Computed values

Sm3Ru4Ge13 (P-4m2) was studied in r²SCAN, where its formation energy equals -0.40 eV per atom. Within r²SCAN+rVV10, Ti5Ru8Sn3 (Pm-3m) is found to have a formation energy of -0.71 eV per atom. TmYBi2 (I41/amd) was studied in r²SCAN, where its formation energy equals -1.08 eV per atom. As2Te2S (R-3m) was studied in r²SCAN+rVV10, where its formation energy equals -0.04 eV per atom. Within r²SCAN, NaCd3O4 (Pm-3m, No. 221) is found to have a formation energy of -1.18 eV per atom. Within r²SCAN, Ca6ZnMnZr8O24 (R3, No. 146) is found to have a formation energy of -3.39 eV per atom. Within r²SCAN+rVV10, Mg2InAsTe2 (Cmc21) is found to have a formation energy of -0.76 eV per atom. Within r²SCAN, YNi4Ru (Cmmm) is found to have a formation energy of -0.21 eV per atom.